amorphous InGaZnO4 (cooled at 270 K/ps), In atom (bonded to 6 O; to 5 O without the defect; 2.63 Å from the defect) at interstitial H (charge +1; as a hydroxyl; nearest metals Zn at 2.4 Å, Zn at 2.5 Å, Zn at 2.6 Å, Ga at 2.6 Å and In at 2.6 Å) / r2SCAN (remark: not checked against measurements; a learned potential made the glass; without the cell's charged background, about 0.2 eV higher per unit of positive charge; with the core hole its sign may differ) / initial-state In 1s binding-energy shift (relative to its element's mean in the defect-free film): 0.23 eV / initial-state In 1s binding-energy shift (relative to the same atom without the defect): -0.02 eV